melt-quenched amorphous InGaZnO4 (quench rate 270 K/ps), O atom (bonded to 1 Ga and 3 Zn; 2.96 Å from the defect) at interstitial H (charge -1; as H on metal; nearest metals Zn at 1.6 Å, Ga at 2.4 Å, Ga at 2.6 Å, Zn at 3.3 Å and Zn at 3.4 Å)
functional: LAK on r²SCAN geometries
remark: such values missed their lab check; a learned potential made the glass; usually not the lowest form at this charge; includes a lasting rearrangement of the glass
¹⁷O quadrupolar coupling constant C_Q: -2.56 MHz